First-principles data

When the reaction CH3CH2CH2CH3* → CH3CH2CH2CH2* + H* on Si-terminated HfSi(210) (axes b < c < a) is calculated with RPBE//rev-vdW-DF2 (remark: not checked against measurements), the reaction energy with each species adsorbed separately is 0.93 eV.
When the ligand transfer F* + SnCl4 → Cl* + SnFCl3, which hands Cl to a top Zr atom (originally bonded to 5 F and 3 O) on F-covered monoclinic ZrO₂(1̄11), 18.0 F atoms/nm² (1.33 nm² cell) is calculated with ωB97M-V//r²SCAN+rVV10 (remark: not checked against measurements; the ligand ends on another atom; the starting site has a lower form; the surface is metastable, as it has a lower form), the energy of reaction between the separated reactants and the separated products is 0.67 eV and the desorption energy of the product molecule is 0.73 eV.
We ran r²SCAN on r²SCAN+rVV10 geometries on the reaction B-O + HCl → B-Cl + H-O of one molecule with one B-O bond in BSG oxide with a 4:15 B-to-Si atomic ratio (simulation cell Si₃₀B₈O₇₂) (mean over 3 typical bonds) (remark: the same calculation in r2SCAN+rVV10 missed its lab check on reaction energies; the glass is a bond-switching model; at some sites the attacked bond doesn't fully break) and found that its net reaction energy E_rxn (reference: molecule in vacuum and empty glass matrix, negative values favorable) is 0.79 eV.
We ran optB88-vdW//rev-vdW-DF2 on the reaction Ru(acac)(CO)2* → Ru(acac)(CO)* + CO* on Al/Ru-terminated RuAl(110) (acac: acetylacetonate) (remark: this method puts whole depositions too far uphill) and found that its reaction energy with each species adsorbed separately is -0.29 eV.
We ran rev-vdW-DF2 on the SiH₃–H bond-breaking step SiH₄* → SiH₃* + H* on Si-terminated TaSi₂(101̄2) with 3.9 N(CH₃)₂ nm⁻² preadsorbed (1.53 nm² cell) (remark: not checked against measurements; the layer rearranges into a higher form than its reference, and a lower one may exist; the surface itself rearranges) and found that its reaction energy with each species adsorbed separately is -0.54 eV.
When the etch step (*Si)2(*SiH)Si(NH2) + HCl(g) → (*Si)2SiCl(NH2) + *SiH2 (HCl breaking the Si-Si dimer bond) on H/Si(100)-(2×1) with H-Si-Si-H dimers (1.18 nm² cell) is calculated with HSE06-D3(BJ)//r²SCAN+rVV10 (remark: not checked against measurements), the E_rxn (product minus isolated reactants) is -1.01 eV.
We ran rev-vdW-DF2 on CH₃NC(CH₂)N(ads) → CH₂CN(ads) + CH₃N(ads) on η2-phase CuAl(001), Al/Cu-terminated, Miller indices referred to axes b < c < a (remark: not checked against measurements) and found that its reaction energy with each species adsorbed separately is 0.61 eV.
We ran rev-vdW-DF2 on the reaction cyclo[C(CH3)(Si)CHCHCHCH]* → (MeCp)* + Si* on Si-terminated ZrSi2(021) (axes c < a < b) (remark: not checked against measurements) and found that its reaction energy with each species adsorbed separately is -0.30 eV.
We ran r²SCAN+rVV10//rev-vdW-DF2 on the reaction CH2CHCH2* → CH2CCH2* + H* on Si-terminated NiSi2(111) precovered with 15.6 Ni per nm² (1.15 nm² cell) (remark: not checked against measurements) and found that its reaction energy with each species adsorbed separately is 0.86 eV.
When the reaction HCOOH* → HCOO* + H* on Ru(0001) precovered with 11.8 F per nm² (1.02 nm² cell) is calculated with optB88-vdW//rev-vdW-DF2 (remark: not checked against measurements), the reaction energy with each species adsorbed separately is 1.10 eV.
When the reaction Ge-Ge + CH3OH → Ge-OCH3 + H-Ge of one molecule with one Ge-Ge bond in a-GeSe (mean over 3 typical bonds) is calculated with r²SCAN+rVV10 (remark: this method missed its lab check on reaction energies; a learned potential made the glass; many such bonds gave no path; at some sites the attacked bond doesn't fully break; at some sites it includes a lasting rearrangement of the glass), the net reaction energy E_rxn (reference: molecule in vacuum and empty glass matrix, negative values favorable) is 1.13 eV.
We ran rev-vdW-DF2 on decomposition of SiHCl₃* to SiHCl₂* + Cl* on Co/Si-terminated CoSi(100) preloaded with 1.9 (EtCp)/nm² (1.56 nm² cell) (remark: not checked against measurements; it may split as it lands) and found that its reaction energy with each species adsorbed separately is -1.22 eV.
We ran RPBE//rev-vdW-DF2 on the dissociation of adsorbed Al(CH₃CH(CH₂)CH₃)F into adsorbed AlF and CH₃CH(CH₂)CH₃ on Al-terminated NiAl(100) (remark: this method puts whole depositions too far uphill) and found that its reaction energy with each species adsorbed separately is -0.36 eV.
We ran optB88-vdW//rev-vdW-DF2 on the reaction Pt(CH3)(CO)2* → Pt(CH3)(CO)* + CO* on Pt(111) (remark: this method puts whole depositions too far uphill; a ligand is bound by another atom than usual) and found that its reaction energy with each species adsorbed separately is -0.30 eV.
When the reaction AlH(CH3)2* → AlH(CH3)* + CH3* on Al-terminated Ni2Al3(10-11) is calculated with optB88-vdW//rev-vdW-DF2 (remark: this method puts whole depositions too far uphill), the reaction energy with each species adsorbed separately is -0.41 eV.
We ran ωB97M-V//r²SCAN+rVV10 on the etch step *Ga + *NH2 + HCl(g) → *Ga-Cl + NH3(g) (HCl turning NH2 into NH3) on GaN(0001) with 75% of the surface Ga atoms terminated by NH₂ and 25% by NH₃ (1.05 nm² cell) (remark: not checked against measurements; the polar slab has an unscreened field) and found that its reaction energy from the separated reactants to the separated products, at the best site found is -1.34 eV and its reaction energy before product desorption, relative to the separated reactants is -0.77 eV.
When the reaction Cl(g) + H* → HCl(g) (abstraction by a radical) at a surface Ge atom on H-terminated Ge(110) (1.36 nm² cell) is calculated with r²SCAN+rVV10 (remark: not checked against measurements), the E(separated products) − E(separated reactants) is -1.43 eV, the reaction energy ΔE, separated reactants → adsorbed products (before desorption) is -1.65 eV and the desorption energy E_des (gaseous product) is 0.22 eV.
When the elementary step Me-amd_ads + H₂O_ads → HMe-amd_ads + OH_ads on the (0001) facet of Co (HMe-amd: N,N'-dimethylacetamidine, Me-amd: N,N'-dimethylacetamidinate) is calculated with rev-vdW-DF2 (remark: not checked against measurements), the reaction energy with each species adsorbed separately is -0.27 eV.
When the reaction Cu(P(CH3)3)(acac)* → Cu(acac)* + P(CH3)3* on Al/Cu-terminated θ-CuAl2(101) (acac: acetylacetonate) is calculated with r²SCAN+rVV10//rev-vdW-DF2 (remark: this method puts whole depositions too far uphill), the reaction energy with each species adsorbed separately is -0.76 eV.
When the reaction Rh(EtCp)(cod)* + O* → Rh(EtCp)* + cyclo[CH(O)CH2CH2CHCHCH2CH2CH]* on Rh(100) (cod: 1,5-cyclooctadiene) is calculated with rev-vdW-DF2 (remark: this method puts whole depositions too far uphill; an adsorbed state has a lower form, perhaps behind a barrier), the reaction energy with each species adsorbed separately is -1.58 eV.
We ran r²SCAN+rVV10 on the etch step *TaF2 + *F → TaF3(g) (the Ta is an adatom, and takes F from the terrace) on Ta(110) with a terrace F coverage of 0.8 nm⁻² (1.23 nm² cell) (remark: not checked against measurements) and found that its surface reaction energy before product desorption is 0.87 eV and its reaction energy to the adsorbed product in its most stable configuration found is 0.77 eV.
We ran HSE06-D3(BJ)//r²SCAN+rVV10 on the etch step (*AsH)(*Cl)InCl2 → the surface without it + InCl3(g) (InCl3 leaving; once the site has reacted with 3 HCl) on bare InAs(110) (1.57 nm² cell) (remark: not checked against measurements) and found that its ΔE_rxn (to separated products) is 2.05 eV and its desorption energy of the product molecule is 2.05 eV.
We ran optB88-vdW//rev-vdW-DF2 on SiH₃Cl* → SiH₃* + Cl* over Si-terminated tetragonal MoSi₂(112) in the presence of 1.8 C₆H₆ per nm² (1.65 nm² cell) (remark: not checked against measurements; an adsorbed state may be short-lived) and found that its reaction energy with each species adsorbed separately is -0.82 eV.
We ran HSE06-D3(BJ)//r²SCAN+rVV10 on the reaction O-SnBr3* + H2O → O-SnBr2(OH)* + HBr (co-reactant's ligand exchange; following O-H* + SnBr4 → O-SnBr3* + HBr; the grafted Sn is bonded to three O of the surface) on amorphous InGaZnO₄ with 6.9 OH groups per square nanometer (1.16 nm² cell) (remark: not checked against measurements; one patch of a glass that a learned potential made; other bonds change too) and found that its E(separated products) − E(separated reactants) is 1.00 eV, its reaction energy ΔE, separated reactants → adsorbed products (before desorption) is 0.55 eV and its desorption energy E_des (gaseous product) is 0.45 eV.